Calculated properties

Task: estimate the PBE result for Rh₂Cu (I4/mcm, No. 140).
Answer: theoretical E_gap 0.00 eV

Task: estimate the PBE result for Pt₃TeSe₅ (P3m1, No. 156) (+4.5% biaxial strain in the (0001) plane, other dimensions held).
Answer: theoretical E_gap 0.00 eV

Q: What does HSE06@PBE give for Rb₅F₄I (P4/mmm, No. 123) (at 1.5 GPa)?
A: The theoretical E_gap is 4.24 eV.

Q: What does LDA give for hcp Au (+0.5% biaxial strain in the (11-20) plane)?
A: The theoretical E_gap is 0.00 eV.
As measured, unstrained Au (phase not stated) has a band gap of 0 eV (a metal, no gap).

Task: estimate the PBE+D3 result for rutile MgF2 (P42/mnm) (-3.6% biaxial strain in the (001) plane).
Answer: theoretical E_gap 6.89 eV
Experimentally, unstrained MgF2 (P42/mnm) has a band gap of 12.0 eV.

Task: estimate the PBE0@PBE result for GeSiO₄ (Cmmm, No. 65) (at 3 GPa).
Answer: theoretical E_gap 5.97 eV

Q: What does GLLB-SC give for a two-dimensional crystal of SnSe₂ (+2% biaxial strain in its plane)?
A: The theoretical E_gap is 1.67 eV.

Q: What does HSE06 give for TiO₂ (P4₂/nmc, No. 137)?
A: The theoretical E_gap is 4.02 eV.
Experiment gives TiO2 (anatase, I41/amd) a band gap of 3.2 eV (bulk).

Task: estimate the PBE result for ZnGeN2 (R3m) (+1.5% shear strain between [11-20] and [1-100]).
Answer: theoretical E_gap 0.00 eV
Experimentally, unstrained ZnGeN2 (Pna21) has a band gap of 3.3 eV (approximate value).

Task: estimate the revTPSS result for BaSrTi₂O₆ (Pm, No. 6) (+1.5% uniaxial strain along [100]).
Answer: theoretical E_gap 2.13 eV
Experimentally, Ba0.5Sr0.5TiO3 (alloy, Pm-3m) has an optical gap of 3.05 eV (film, spin-coated at 5500 rpm on Si, annealed at 850 C, Tauc plot from reflectance).

Task: estimate the PBEsol result for Pb₃HfNb₂O₉ (Cmmm, No. 65) (-2.4% biaxial strain in the (001) plane).
Answer: theoretical E_gap 0.00 eV

Q: What does HSEsol give for HfTiO₄ (Pmn2₁, No. 31) (at 20 GPa)?
A: The theoretical E_gap is 4.16 eV.
Measurements on HfTiO4 (orthorhombic, Pbcn) find an optical gap of 3.42 eV (nanostructure, nanocrystalline sputtered film, allowed indirect transition, optical transmission).

Q: What does PBE+D3(BJ) give for CdSeO4 (Cmcm) (+2.25% uniaxial strain along [100])?
A: The theoretical E_gap is 1.64 eV.

Q: What does SCAN give for Si2N2O (Cmc21) (at 8 GPa)?
A: The theoretical E_gap is 6.15 eV.

Task: estimate the PBEsol result for a sheet of HfSSe (+0.8% biaxial strain in its plane) (remark: doubtful).
Answer: theoretical E_gap 0.84 eV

Task: estimate the optB88-vdW result for Nb₄P₂O (P6̄m2, No. 187) (at 8 GPa).
Answer: theoretical E_gap 0.00 eV

Q: What does PBE+D3(BJ) give for Cu₂WS₂Se₂ (Fmm2, No. 42) (+0.8% uniaxial strain along [010])?
A: The theoretical E_gap is 1.15 eV.

Task: estimate the PBE+D3 result for Mg₂ZnCdO₄ (P4̄m2, No. 115).
Answer: theoretical E_gap 1.47 eV

Q: What does HSE06@PBE give for Na2TaNbO6 (R3)?
A: The theoretical E_gap is 4.57 eV.

Q: What does HSE06@PBE give for 3R-AgInO₂?
A: The theoretical E_gap is 1.51 eV.
In the lab, it shows a band gap of 1.9 eV (α, delafossite).

Q: What does LDA+SOC give for ZrIrSi₂ (Pmc2₁, No. 26)?
A: The theoretical E_gap is 0.00 eV.

Q: What does revPBE give for Si₅Ge₃ (P4̄3m, No. 215) (-2.4% biaxial strain in the (111) plane)?
A: The theoretical E_gap is 0.37 eV.

Task: estimate the B3LYP result for LaYO3 (P3m1).
Answer: theoretical E_gap 5.95 eV

Q: What does HSE06 give for CsAlSiO₄ (P1, No. 1)?
A: The theoretical E_gap is 5.73 eV.

Q: What does HSE06@PBE give for Cd₄Se₂STe (Pmm2, No. 25) (-1.5% uniaxial strain along [100])?
A: The theoretical E_gap is 1.01 eV.

Q: What does PBEsol give for SnPb₂SeTe₂ (P3̄m1, No. 164) (+2.4% uniaxial strain along [11-20], other dimensions held)?
A: The theoretical E_gap is 0.16 eV.

Task: estimate the PBEsol result for Al₂PAs (P3m1, No. 156).
Answer: theoretical E_gap 1.20 eV

Task: estimate the HSE06@PBE result for CsBr₂Cl (P4/mmm, No. 123) (remark: doubtful: the step to a band edge, which was taken from another method's bands, may not hold here).
Answer: theoretical E_gap 2.84 eV

Q: What does PBEsol+D3(BJ) give for BaBiS₂F (P4/nmm, No. 129) (on the lattice of SrBiS2F)?
A: The theoretical E_gap is 0.65 eV.

Q: What does rSCAN give for HfTiB₂ (Pmc2₁, No. 26)?
A: The theoretical E_gap is 0.00 eV.

Q: What does PBE0 give for La₂YScO₆ (P3m1, No. 156)?
A: The theoretical E_gap is 5.63 eV.

Task: estimate the LDA result for AlInSiGeO7 (P1).
Answer: theoretical E_gap 2.70 eV